Calculated properties

HSE06 ΔSCF on HSE06+D3(BJ) geometries gives a Mo atom (bonded to 5 S at 2.35 to 2.39 Å; 2.4 Å from the defect's centre; 3.0 Å into the monolayer MoS2 from the other interface) at an S vacancy (charge -1; spin moment 1 μB; 1.5 Å into the monolayer MoS2 from the interface) in a stack of amorphous SiO<sub>2</sub> film on a monolayer of MoS<sub>2</sub> (remark: atoms' shifts narrowly missed their lab check; one small model of the interface; the mean of any spin-split line; includes a wider rearrangement of the stack; atoms move off their sites) a Mo 3d core-level binding-energy shift relative to the mean line inside the defect-free monolayer MoS<sub>2</sub> of -0.81 eV.

LAK ΔSCF on r²SCAN geometries predicts that a Mo atom (bonded to 2 O at 2.06 to 2.09 Å and 9 Mo at 2.64 to 3.48 Å; bonded to the added O; in the electrode's outer plane) at interstitial O (1.5 Å outside the electrode's outer plane) in a stack of monoclinic HfO2(010) between Mo(110) electrodes with 5.6 more O per nm² (remark: atoms' shifts narrowly missed their lab check; one small model of the interface) has a Mo 3d BE shift vs. the same atom without the defect of 0.29 eV.